Compound; Space group; Theory; Remark; Density of states within about 0.4 eV of the Fermi energy [states/eV per atom]
WTiO4; Cmmm; DFT (r2SCAN); doubtful: the average over energy may be far from the value at the Fermi level itself, and can even change the other way; 0.533
WMoS3O; Amm2; DFT-PBEsol; -; 0.510